compound & symmetry & system & theory & remark & result \\
\hline
fluorinated ($\bar{1}$11) facet of m-HfO$_2$ (θ_F = 18.3 nm⁻²) & - & surface F atom (bonded to 2 Hf; 2.6 Å below the adsorbate-free surface's top heavy atom; one of 3 alike) beside intact adsorbed Sn(NMe2)4, at a coverage of 0.76/nm² & HSE06 ΔSCF on r2SCAN+rVV10 geometries & its lab check passed, but had no case like this; the surface is metastable, as it has a lower form; a bond of the surface opens & F 1s BE (vs. E$_{vac}$ of the adsorbate-free surface, one-point calibration to experiment) 692.55 eV \\
substitutional aluminum on the silicon site in the vicinity of the polar-face 4H-SiC/SiO$_2$ interface & - & SiC side of interface 2 between C-face 4H-SiC(000$\bar{1}$) and SiO$_2$, depth 1.4 Å, site with bonds to 4 C & HISS & one site in one model; includes a wider rearrangement of the stack; the same calculation in HSE06 missed its lab check & effective U for charge state 0 1.79 eV \\
amorphous ternary oxide containing gallium and zinc in a mole ratio of 2 to 1 & - & O atom (bonded to 1 Ga and 2 Zn at 1.81 to 1.93 Å), melt-quench model no. 6, without defects & r2SCAN with semicore states & such values missed their lab check; a learned potential made the glass & ¹⁷O quadrupolar coupling constant C_Q 5.10 MHz \\
sapphire (alumina) & - & complex of a Hf-on-Al substitution and a Zn-on-Al substitution (HfAl–ZnAl), charge -1, spin 1/2, about C1 symmetry, nucleus: Hf with 6 O at 1.96 to 2.20 Å, part of the defect and with the most spin & r2SCAN on HSE06 geometries & hardly checked against measurements for such a metal; the orbital term is left out, and may be large; the isotropic part lacks core polarization & A$_{iso}$(¹⁷⁷Hf) -77.6 MHz; dipolar ¹⁷⁷Hf hyperfine coupling constant T (A∥ = a$_{iso}$ + 2T) -16.7 MHz \\
NiGe (nickel germanide) & Pnma & MnP structure with b < a < c, sheared on the (010) plane in the [100] direction, remaining stresses relaxed to zero & r2SCAN & - & change in volume when sheared to 18.6% strain 3.0 %; change in volume when sheared to 21% strain 3.4 % \\
pristine Mo(100) after an uptake of 7.6 F atoms nm⁻² & - & recoil ejection of MoF from the surface, single trajectory, E$_{recoil}$ = 8.575 eV, whole-group kick of MoF (shared ligands counted) outward along the normal, 9 Mo-Mo + 1 Mo-F + 1 F-Mo anchoring bonds, Mo depth 1.52 Å below the highest atom, 0.79 nm² cell at 0 K & r2SCAN molecular dynamics & - & instantaneous restoring force experienced by the MoF moiety at time 165.95 fs 0.43 eV/Å; instantaneous restoring force experienced by the MoF moiety at time 201.91 fs 0.48 eV/Å; instantaneous restoring force experienced by the MoF moiety at time 244.41 fs 0.26 eV/Å \\
the reaction CH3CH(CH3)OH* → CH3CH(CH3)O* + H* on Ir(111) precovered with 1.9 (Cp) per nm² & - & 1.61 nm² cell & RPBE//rev-vdW-DF2 & the layer has a lower arrangement that the search missed; any barrier to entering the layer is left out & TS energy vs. gas-phase reactant 1.03 eV \\
the reaction SiH3Cl* → SiH3* + Cl* on Ru/Si-terminated CsCl-type RuSi(110) precovered with 2.1 tmm per nm² & - & 0.97 nm² cell, tmm: trimethylenemethane & r2SCAN+rVV10//rev-vdW-DF2 & not checked against measurements; it may split as it lands & reaction energy E$_{rxn}$, non-interacting separate adsorbates 0.06 eV \\
β-Si$_3$N$_4$(0001) surface with 6.0 NH$_2$/nm² and 6.0 NH/nm² & - & reaction N-H* + Al2Me6 → N-Al2Me5* + CH4 (first ligand exchange), in-plane supercell area of 1.50 nm² & transition-state theory on HSE06-D3(BJ)//r2SCAN+rVV10 & r2SCAN+rVV10 missed its lab check on barriers; a lower path may exist & log10(k$_f$/s⁻¹) at 100 °C starting from the adsorbed pre-reaction complex -5.1; log10(k$_f$/s⁻¹) at 200 °C starting from the adsorbed pre-reaction complex -1.3; log10(k$_f$/s⁻¹) at 300 °C starting from the adsorbed pre-reaction complex 1.3; log10(k$_f$/s⁻¹) at 400 °C starting from the adsorbed pre-reaction complex 3.0 \\
bare Ta(110) & - & ordered monolayer of the thiol C11H22S (R-SH → RS* + ½ H2, R = undec-10-enyl), 3.72 molecules per nm², 2 per cell & rev-vdW-DF2 & this kind of calculation missed its lab check & monolayer thickness (top atom of the uncoated surface to top atom of the molecules, excluding H) 11.6 Å \\
hexagonal lanthanum oxide & - & Sr-on-La substitution (SrLa), M$_{tot}$ = 1 μ_B at q = 0, M$_{tot}$ = 0 μ_B at q = -1 & HISS & the same atoms are lower as another defect; the host itself traps this carrier about as well; this method missed its lab check & acceptor level (0/-1) above E$_v$ 1.03 eV; acceptor level (0/-1) below E$_c$ 4.86 eV \\
the gas-phase dissociation Hf(NHtBu)(OMe)3⁻ → Hf(OMe)3⁻ + NHtBu & - & - & ωB97M-V//ωB97X-D3(BJ) & not checked against measurements; the ion is at best metastable & reaction energy for dissociation at 0 K 3.34 eV \\
rhombohedral LaAlO3 & R-3c & Ge on Al's site & r2SCAN with HSE06 band edges & a further charge may be stable; this method missed its lab check & maximum stable charge state, q$_{max}$ 1 e; minimum stable charge state 0.00 e \\
uncovered (111) face of CoSi$_2$ with a terminal silicon–cobalt–silicon trilayer & - & P atom (bonded to 3 Cl, and to Co of the surface) of intact adsorbed PCl3, at a coverage of 0.91/nm² & PBEsol ΔSCF on r2SCAN+rVV10 geometries & its lab check passed, but had no case like this; at best metastable, as a reacted form is lower & P 2p3/2 core-level binding energy (CLBE, Fermi-level reference, aligned to one measured peak) 132.16 eV \\
beta-Ga2O3 & C2/m & Si on Ga's site next to Zn on Ga's site, charge 0, at a 4-fold site of Ga, C1 symmetry & HSE06 at r2SCAN's lattice & - & mean separation of the defect's silicon atom from 4 neighbouring oxygen atoms 1.647 Å \\
Ru(0001) (clean) & - & band of the antisymmetric W-F stretch of F bonded to W (one mode per cell) at the reacting site before the step WF4* → WF3* + F* (earlier: WF6 dissociates at its bond to F, then the fragment gives F to the face), in-plane cell area of 1.0 nm² & PBEsol & - & d$_{avg}$ of the bonds involved in the stretching mode 1.846 Å \\